Simulation summary

Calculations on an O atom (neighbours Ga at 1.84 Å (which has 4 O), Zn at 1.98 Å (4 O), Zn at 2.09 Å (4 O), Zn at 2.16 Å (4 O)) in amorphous indium gallium zinc oxide with an atomic ratio of In:Ga:Zn = 1:4:1 (defect-free, melt-quenched sample 8) with r2SCAN (remark: not checked against measurements; a learned potential made the glass) yield an initial-state ΔBE(O 1s) vs. the O mean in the defect-free film of 0.14 eV. Calculations on the reaction Al(Cp)* → Al* + (Cp)* on Al/Cu-terminated η2-CuAl(001) (axes b < c < a) with harmonic transition-state theory on optB88-vdW//rev-vdW-DF2 (remark: the same calculation in rev-vdW-DF2 missed its lab check on barriers; only an estimate, as no saddle converged) yield a decadic logarithm of the forward rate coefficient in s⁻¹ at 200 °C of 11.7, a decadic logarithm of the forward rate coefficient in s⁻¹ at 300 °C of 11.7, a decadic logarithm of the forward rate coefficient in s⁻¹ at 400 °C of 11.7, a log10 of the backward rate constant in site⁻¹ s⁻¹ at 300 °C and unit coverages of 7.7 and a log10 of the fraction of gas-phase collisions with the surface that lead to reaction at 300 °C of 0.0. With r2SCAN, we obtain for an O atom (bonded to 2 Ga and 1 Zn; 2.83 Å from the defect) at an O vacancy holding one H (charge -1; as H on metal; the missing O was bonded to 1 Ga and 2 Zn; nearest metals Zn at 1.5 Å, Zn at 2.1 Å, Ga at 2.7 Å, Ga at 2.9 Å and Ga at 3.4 Å) in amorphous Ga-Zn-O with Ga:Zn = 1:1 (remark: not checked against measurements; a learned potential made the glass; metals trap two of the electrons; without the cell's charged background, about 0.2 eV higher per unit of positive charge; with the core hole its sign may differ) an initial-state ΔBE(O 1s) vs. the O mean in the defect-free film of -0.46 eV and an O 1s binding energy shift in the initial-state approximation, relative to the same atom without the defect of -0.43 eV. With r2SCAN+rVV10, we obtain for the band of the antisymmetric Mo-O stretch of O bonded to Mo (one mode per cell) at the reacting site after the step Ge-H* + MoO2Cl2 → Ge-MoO2Cl* + HCl on H-passivated Ge(111) surface with one H bonded to each top-layer Ge (A_cell = 1.2 nm²) (remark: not checked against measurements; the product may have lower forms) an out-of-plane IR intensity per cell of 0.0 km/mol. With RPBE, we obtain for a Ge dangling bond back-bonded to three Ge atoms near the SiO2/Ge(001) interface (1.1 Å into the Ge from interface 2, total charge 0, reaction: Ge• + HF → Ge-F + H) (remark: one path at one site in one model; not checked against measurements) a relative energy of the initial state (zero: separated neutral dangling bond and HF gas molecule) of -0.19 eV, an energy change from the isolated neutral dangling bond and gaseous HF to the final state of 1.89 eV and a reaction energy ΔE_r with non-interacting reactants and non-interacting products of 1.81 eV. With HSE06, we obtain for a Sn-for-Zn substitution in zinc-blende ZnS (F-43m, #216) (most favourable atomic arrangement for each defect charge) (remark: not checked against measurements) a (2+/+) CTL above the VBM of 1.62 eV, a ∂(ε(+2/+1) − E_VBM)/∂P of 0 meV/GPa and a pressure coefficient of E_C − ε(+2/+1) of 64 meV/GPa. With transition-state theory on RPBE, we obtain for a Rh monomer at a close-packed step on Ni(100) (remark: the same calculation in r2SCAN+rVV10 missed its lab check on barriers) a hopping rate per path along the step edge, at its foot, at 25 °C of 100000 s⁻¹, a hopping rate per path along the step edge, at its foot, at 100 °C of 3.3e+06 s⁻¹, a hopping rate per path along the step edge, at its foot, at 250 °C of 1.8e+08 s⁻¹ and a hopping rate per path along the step edge, at its foot, at 400 °C of 1.6e+09 s⁻¹. With r2SCAN, we obtain for Zn at the (21-31) twin boundary in hcp Ru (one solute atom per 0.93 nm²) (remark: only its sign was checked against measurements; the host has moments that may be an artifact) a Rice-Wang change in work of separation per solute atom, solute at its most stable site on either fracture surface (negative if embrittling) of -1.26 eV and a ΔW_sep (solute at its lowest-energy fracture-surface site) of -0.22 J m⁻². Calculations on an ordered monolayer of the phosphonic acid C11H23O3P (R-PO(OH)2 → RPO3H* + ½ H2, R = undec-10-enyl) on clean Al(111) (Γ = 4.15 molecules nm⁻², 2/cell) with BEEF-vdW on rev-vdW-DF2 geometries (remark: this kind of calculation missed its lab check; such changes were mostly too negative; a thicker slab binds a little more weakly) yield a ΔWF upon coating of -1.38 eV. Calculations on an O atom (bonded to C and Hf; one of 4 alike) of intact adsorbed Hf(OEt)4 on amorphous SiO2 with 4.1 Si-CH3 per nm² (coverage 0.34 per nm²) with r2SCAN+rVV10 (remark: one small patch, and a learned potential made the glass) yield a length of the O–C bond of 1.40 angstrom, a length of the O–Hf bond of 1.93 angstrom and a z − z(top heavy atom of the adsorbate-free surface) of 2.6 angstrom. Calculations on zinc blende GaN with Ca on 16.7% of the cation sites and Nb on 8.33% of the cation sites (stress-free, one quasi-random Ga36Ca8Nb4N48 cell) with r2SCAN+rVV10 yield an effective number of nearest neighbors of N of 3.6 and a d_mean(N), bond length of 1.971 angstrom. Calculations on the aqueous cleavage of the Ge-O bond of Ge(OGeH3)(OH)2-OGeH3 (a cluster model of GeO2) by HF with H3O⁺ (3 further explicit waters, etchant at 1 mol/L, its parts already together, associative path) with ωB97M-V/SMD//B3LYP-D4 (remark: this method missed its lab check; the change with temperature is unreliable) yield a Δ‡G at 80 °C (greatest increase from the reactants or any preceding local minimum) of 38.0 kJ mol⁻¹ and a common logarithm of the transition-state theory (TST) rate per bond per second with 1 molar pre-associated etchant at 80 °C of 7.2. With PBE0-D3(BJ)/SMD//B3LYP-D4, we obtain for the reaction in water of the H2PO4⁻ anion with the silicon nitride model compound Si(OH)2F-NHSiH3 to break the Si–N bond (3 extra explicit H2O, [etchant] = 1 M, associative pathway) (remark: this method missed its lab check) a G(reactant complex) − G(separated reactants) at 25 °C of -7.8 kJ mol⁻¹, a free energy of the Si–O bond-forming transition state TS1 relative to the isolated reactants at 25 °C of 16.1 kJ mol⁻¹, a free-energy difference at 25 °C (first intermediate, an adduct, minus separated reactants) of 5.7 kJ mol⁻¹, a ΔG‡(TS2, H transfer) measured from the separated reactants at 25 °C of 28.2 kJ mol⁻¹, a Gibbs energy ΔG of the 2nd intermediate (addition complex) relative to the infinitely separated reactants at 25 °C of 0.2 kJ mol⁻¹ and a Gibbs free energy of TS3 (Si-N bond cleavage) relative to the separated reactants at 25 °C of 9.5 kJ mol⁻¹. Calculations on the third transition state in the aqueous cleavage of the Si-O bond of Si-OH at a bridgehead of the cage Si(OSiH2O)3SiH (a cluster model of SiO2) by water (3 further explicit waters, in pure water, associative path; at this point: 2 H transfers) with B3LYP-D4/C-PCM yield a Si–O(leaving group) distance of 1.779 angstrom and an unsigned wavenumber of the imaginary mode of 653 cm⁻¹. With r2SCAN, we obtain for an O atom (bonded to 3 In; 2.72 Å from the defect) at interstitial H (charge +1; as a hydroxyl; nearest metals In at 2.4 Å, In at 2.6 Å, In at 2.7 Å, Ga at 2.8 Å and Ga at 2.8 Å) in amorphous indium gallium zinc oxide with an atomic ratio of In:Ga:Zn = 4:1:1 (remark: such values missed their lab check; a learned potential made the glass; includes a lasting rearrangement of the glass) a C_Q (e²qQ/h) of ¹⁷O of 5.77 MHz and an EFG asymmetry parameter η of 0.12. With PBE0-D3(BJ)//ωB97X-D3(BJ), we obtain for the gas-phase oxidative addition Rh(EtCp)(CO) + CH3OH → RhH(CH3O)(EtCp)(CO) (remark: the same calculation in ωB97M-V missed its lab check on transition metals' reaction enthalpies) an enthalpy change from reactants to products at 298 K of -58.3 kJ mol⁻¹.